CuNiAl3 (Cmcm)
functional: rev-vdW-DF2
remark: doubtful: it includes the strain energy of another functional's geometry
enthalpy of formation: -0.3 eV/atom

ordered Ta0.5Nb0.5W2 (P-1)
functional: r²SCAN
volumetric mass density: 16.93 g/cm3
average nearest-neighbor distance: 2.734 angstrom
cell length a: 5.547 angstrom
unit-cell parameter b: 5.547 angstrom
cell length c: 7.008 angstrom
average distance from Ta to its 8 nearest neighbors: 2.795 angstrom

CaAu4Cd2 (I4/mmm), (100)-oriented surface, 3.5 Å film
functional: v2-sregTM
remark: doubtful
electronic density of states near the Fermi level (within about 0.2 eV): 0.494 states/eV per atom

Ga19Sn2P15Sb6 (Cm), close pair
functional: GGA-PBEsol
E_int of the pair (< 0 for attraction): 0.026 eV